BaTaO2N [P4mm] | DFT (r2SCAN) | formation energy per atom: -2.61 eV atom⁻¹
Li4 Lu1 Na1 O8 Si2 [Pbcm] | DFT (r2SCAN) | formation energy per atom: -2.82 eV atom⁻¹
Ge1 I3 K1 [Pnma] | r2SCAN+rVV10 | formation energy per atom: -0.87 eV atom⁻¹
KY3Zn4Te2 [R3m] | DFT (r2SCAN) | formation energy per atom: -0.90 eV atom⁻¹
Ge1 H1 Li1 Th1 [P-6m2] | DFT (r2SCAN) | formation energy per atom: -0.76 eV atom⁻¹
Bi2 Sn1 Te4 [R-3m] | r2SCAN+rVV10 | formation energy per atom: -0.28 eV atom⁻¹ [experiment: formation enthalpy -170.5 kJ/mol (298 K, EMF)]
C1 Li1 Na1 O3 [P-62m] | HSE06+D3 | formation energy per atom: -1.94 eV atom⁻¹
LiCu2S2 [I4/mmm] | DFT (r2SCAN) | formation energy per atom: -0.50 eV atom⁻¹
La1 Ni2 Sb2 [P4/nmm] | DFT (r2SCAN) | formation energy per atom: -0.74 eV atom⁻¹
Ce1 N1 Os1 P1 [P4/nmm] | DFT (r2SCAN) | formation energy per atom: -1.18 eV atom⁻¹
ordered Zr2.5Ti0.5Te [C2] | DFT (r2SCAN) | formation energy per atom: -0.52 eV atom⁻¹
tetragonal double perovskite Sr2GaSbO6 | hybrid DFT (HSE06) | formation energy per atom: -2.28 eV atom⁻¹
Rh2 Sb2 Sr1 [I4/mmm] | DFT (r2SCAN) | formation energy per atom: -0.74 eV atom⁻¹
Lu1 Pt1 [Pm-3m] | DFT (r2SCAN) | formation energy per atom: -1.33 eV atom⁻¹ [experiment: Lu1 Pt1 (Pnma): formation enthalpy -236.8 kJ/mol (298 K, high temperature calorimetry)]
Nb7 Pt1 [F4132] | DFT (r2SCAN) | formation energy per atom: -0.25 eV atom⁻¹
Be4 P2 Se1 [I-4m2] | r2SCANh | formation energy per atom: -0.51 eV atom⁻¹